Calculated properties

Formula & System & Functional & Remark & Result \\
\hline
amorphous InGaZnO4 & O atom (bonded to 1 In and 2 Ga; 3.79 Å from the defect) at an O vacancy (charge 0; the missing O was bonded to 3 In and 1 Ga; nearest metals Ga at 1.8 Å, In at 2.0 Å, In at 2.3 Å, In at 2.6 Å and Ga at 3.6 Å) & DFT (r2SCAN) & such values missed their lab check; a learned potential made the glass; it may ionize in a larger cell & nuclear quadrupole coupling constant C_Q of ¹⁷O 5.43 MHz; asymmetry parameter η of the electric field gradient tensor 0.34 \\
amorphous indium-zinc oxide (1:2 In:Zn) & O atom (bonded to 1 In and 3 Zn; 3.21 Å from the defect) at an O vacancy holding one H (charge -1; as H on metal; the missing O was bonded to 1 In and 2 Zn; nearest metals Zn at 1.8 Å, Zn at 2.0 Å, In at 2.2 Å, In at 3.2 Å and Zn at 3.3 Å) & HSE06 on r2SCAN geometries & such values missed their lab check; a learned potential made the glass; it may ionize in a larger cell; metals trap two of the electrons, and in HSE06 such forms are almost never as stable as charge +1 & nuclear quadrupole coupling constant C_Q of ¹⁷O -2.52 MHz \\